Simulation summary

Within r2SCAN, YNi2Sn (space group Pmma) is found to have a field gradient Vzz (Y) of 3.24 ×10²¹ V/m², a field gradient's asymmetry (Y) of 0.31, a field gradient Vzz (Sn) of 11.1 ×10²¹ V/m² and a field gradient's asymmetry (Sn) of 0.78.
rubidium iron molybdate (space group P-3, no. 147) was studied in r²SCAN+U, where its field gradient Vzz (Mo) equals 2.37 ×10²¹ V/m², its field gradient's asymmetry (Mo) equals 0.01, its quadrupole coupling size (Mo) equals 1.26 MHz and its highest NQR line (Mo) equals 0.378 MHz.